Simulation summary

r²SCAN+rVV10 predicts that a rearranged form of amorphous Al2O3 with F, after replacing 0.9 O per nm² by 2 F each (1.11 nm² cell) (remark: one patch of a glass that a learned potential made) has a mean QTAIM charge of added fluorine bonded to 2 neighbouring Al, with at least one such neighbour more than 0.6 Å above it of -0.91 e and an average bond distance r(F–Al) for added F located more than 0.6 Å below the topmost of its 2 bonded Al of 1.804 Å. r²SCAN+rVV10 predicts that a reorganized amorphous HfO2 surface with fluorine after HF adsorption to a coverage of 3.3 nm⁻² (1.20 nm² surface cell) (remark: a rebuilt layer, which a real surface needn't reach; one patch of a glass that a learned potential made) has a mean Bader charge of added H bonded to 1 O of 0.65 e and a mean H-O bond length for added hydrogen bonded to 1 O of 0.978 Å. r²SCAN+rVV10 predicts that S-substituted wurtzite ZnO(10-10) (8.9 O per nm² replaced, starting from the bare surface) (1.34 nm² surface cell) (remark: a rebuilt layer, which a real surface needn't reach) has a mean QTAIM charge of added sulfur bonded to 4 neighbouring Zn, with at least one such neighbour more than 0.6 Å above it of -0.97 e and an average bond distance r(S–Zn) for added S located more than 0.6 Å below the topmost of its 4 bonded Zn of 2.359 Å. r²SCAN+rVV10 gives initially bare β-Si3N4(10-10), after replacing 1.5 N per nm² by 3 Cl each (1.32 nm² cell) (remark: a rebuilt layer, which a real surface needn't reach) a mean Bader charge of added Cl bonded to 1 Si of -0.78 e and a mean Cl-Si bond length for added chlorine bonded to 1 Si of 2.032 Å. r²SCAN+rVV10 gives the clean (110) surface of InP following HBr adsorption to a coverage of 4.1 molecules/nm² (1.47 nm² surface cell) a mean Bader charge of added H bonded to 1 P of -0.43 e and a mean H-P bond length for added hydrogen bonded to 1 P of 1.414 Å. r²SCAN+rVV10 gives a rearranged form of fluorinated monoclinic ZrO2(-111), with F, after adsorbing 6.0 HF per nm² (1.33 nm² cell) (remark: a rebuilt layer, which a real surface needn't reach) a mean Bader charge of added F bonded to 1 Zr of -0.68 e and a mean F-Zr bond length for added fluorine bonded to 1 Zr of 1.921 Å. r²SCAN+rVV10 predicts that initially bare AlN(10-10), after adsorbing 9.7 HF per nm² (0.93 nm² cell) (remark: a rebuilt layer, which a real surface needn't reach) has a mean Bader charge of added H bonded to 1 N of 0.43 e and a mean H-N bond length for added hydrogen bonded to 1 N of 1.023 Å. r²SCAN+rVV10 gives hydroxylated anatase TiO2(001), with 4.7 terminal OH per nm², after adsorbing 0.8 HF per nm² (1.28 nm² cell) (remark: a rebuilt layer, which a real surface needn't reach) a mean Bader charge of added H bonded to 1 O of 0.61 e and a mean H-O bond length for added hydrogen bonded to 1 O of 0.965 Å. r²SCAN+rVV10 gives initially bare Cu(111), after adsorbing 18.2 Br per nm² (0.66 nm² cell) (remark: a rebuilt layer, which a real surface needn't reach) a mean Bader charge of added Br bonded to 3 Cu of -0.42 e and a mean Br-Cu bond length for added bromine bonded to 3 Cu of 2.472 Å. r²SCAN+rVV10 gives initially bare W(110), after adsorbing 21.2 F per nm² (0.85 nm² cell) (remark: a rebuilt layer, which a real surface needn't reach) a mean Bader charge of added F bonded to 2 W of -0.68 e and a mean F-W bond length for added fluorine bonded to 2 W of 2.080 Å. r²SCAN+rVV10 predicts that Si(111) bearing one H per top Si atom, following adsorption of 1.7 HF per nm² (1.15 nm² surface cell) (remark: a rebuilt layer, which a real surface needn't reach) has a mean Bader charge of added H bonded to 1 Si of -0.66 e and a mean H-Si bond length for added hydrogen bonded to 1 Si of 1.471 Å. r²SCAN+rVV10 predicts that GaAs (110) surface, bare before adsorption, with 13.3 × 10¹⁴ Cl atoms/cm² adsorbed (1.35 nm² surface cell) (remark: a rebuilt layer, which a real surface needn't reach) has a mean Bader charge of added Cl bonded to 1 Ga of -0.56 e and a mean Cl-Ga bond length for added chlorine bonded to 1 Ga of 2.147 Å. r²SCAN+rVV10 predicts that initially bare, fully dehydroxylated (siloxane-bridged) α-quartz SiO2(0001) after loss of 3.5 O/nm² and uptake of 2 F per O lost (1.44 nm² surface cell) (remark: a rebuilt layer, which a real surface needn't reach) has a mean Bader charge of added F bonded to 1 Si of -0.86 e and a mean F-Si bond length for added fluorine bonded to 1 Si of 1.567 Å. r²SCAN+rVV10 gives H adsorbed on clean diamond C(100)-2×1 with unbuckled dimers, 11.9 atoms/nm² (1.01 nm² surface cell) (remark: r2SCAN+rVV10's magnetism here may be an artefact) a mean Bader charge of added H bonded to 1 C of -0.01 e and a mean H-C bond length for added hydrogen bonded to 1 C of 1.093 Å. r²SCAN+rVV10 gives bixbyite-type In2O3(111) prehydroxylated with 3.4 OH/nm² in bridge sites, after uptake of 4.5 HF/nm² (1.78 nm² surface cell) (remark: a rebuilt layer, which a real surface needn't reach) a mean Bader charge of added H bonded to 1 O of 0.63 e and a mean H-O bond length for added hydrogen bonded to 1 O of 0.979 Å. r²SCAN+rVV10 predicts that initially bare Al(110), after adsorbing 2.2 N per nm² (0.90 nm² cell) (remark: a rebuilt layer, which a real surface needn't reach) has a mean QTAIM charge of added nitrogen bonded to 4 neighbouring Al, with at least one such neighbour more than 0.6 Å above it of -2.57 e and an average bond distance r(N–Al) for added N located more than 0.6 Å below the topmost of its 4 bonded Al of 1.889 Å. r²SCAN+rVV10 gives initially bare Si0.5Ge0.5(100), with buckled dimers (p(2×2)), after adsorbing 3.3 HCl per nm² (1.23 nm² surface cell) (remark: one random arrangement of the alloy) a mean Bader charge of added H bonded to 1 Ge of -0.27 e and a mean H-Ge bond length for added hydrogen bonded to 1 Ge of 1.532 Å. r²SCAN+rVV10 predicts that structurally rearranged OH-functionalized amorphous InGaZnO4 that has adsorbed 1.7 HF molecules per square nanometer (1.16 nm² surface cell) (remark: a rebuilt layer, which a real surface needn't reach; one patch of a glass that a learned potential made) has a mean Bader charge of added H bonded to 1 O of 0.61 e and a mean H-O bond length for added hydrogen bonded to 1 O of 0.977 Å. r²SCAN+rVV10 predicts that the La2O3 (0001) facet (hexagonal phase, hydroxylated with OH, rearranged) after an areal HF uptake of 0.8 nm⁻² (1.20 nm² surface cell) (remark: a rebuilt layer, which a real surface needn't reach) has a mean QTAIM charge of added fluorine bonded to 4 neighbouring La, with at least one such neighbour more than 0.6 Å above it of -0.83 e and an average bond distance r(F–La) for added F located more than 0.6 Å below the topmost of its 4 bonded La of 2.570 Å. r²SCAN+rVV10 gives Mo(110) slab, initially bare, with Cl surface coverage of 3.6 atoms per square nanometre (0.84 nm² surface cell) a mean Bader charge of added Cl bonded to 3 Mo of -0.65 e and a mean Cl-Mo bond length for added chlorine bonded to 3 Mo of 2.554 Å.